Computed values

PBEsol run on ZrSiC2 (P63mc) (remark: without LO-TO splitting) finished: highest Γ-point phonon frequency = 799 cm⁻¹
SevenNet-0 (machine-learned potential) run on HfAg3 (Pm-3m, #221) (remark: without LO-TO splitting) finished: highest Γ-point phonon frequency = 149 cm⁻¹
PET-OMat-S (machine-learned potential) run on Co4Al3Ge (Pmmm, #47) (remark: without LO-TO splitting) finished: highest Γ-point phonon frequency = 369 cm⁻¹
PBEsol run on Rb3K2LiP2 (R-3m, #166) (remark: without LO-TO splitting) finished: highest Γ-point phonon frequency = 499 cm⁻¹
r²SCAN run on Mn2Ta2CSi2 (I4/mmm, #139) (remark: doubtful; without LO-TO splitting) finished: highest Γ-point phonon frequency = 785 cm⁻¹
r²SCAN run on B3AlSb4 (Amm2, #38) (remark: without LO-TO splitting) finished: highest Γ-point phonon frequency = 584 cm⁻¹
r²SCAN+D3(BJ) run on PbZnTe2 (R3m) (remark: without LO-TO splitting) finished: highest Γ-point phonon frequency = 210 cm⁻¹
rVV10 run on Hf5SSe9 (P3m1, #156) (remark: without LO-TO splitting) finished: highest Γ-point phonon frequency = 288 cm⁻¹